First-principles data

compound, case, theory, remark, d(N–Ga) at the TS (bond formed) [Å], d(H–N) at the TS (bond formed) [Å], transition-state interatomic distance of the N–H bond broken in the reaction [Å], lower bound on the imaginary vibrational wavenumber of the transition state [cm⁻¹]
clean (10-10)-oriented Al0.25Ga0.75N surface, "reaction NH3(g) → NH2* + H* (dissociative adsorption; NH2 goes to the Ga atom and H to the N atom) at two bonded surface atoms (bare Ga and bare N), 1.29 nm² cell", r2SCAN+rVV10, one random arrangement of the alloy, 1.98, 1.40, 1.27, 1376
clean GaN(10-10), "reaction N2H4(g) → N2H3* + H* (dissociative adsorption; N2H3 goes to the Ga atom and H to the N atom) at two bonded surface atoms (bare Ga and bare N), 1.32 nm² cell", r2SCAN+rVV10, -, 2.06, 1.44, 1.26, 1368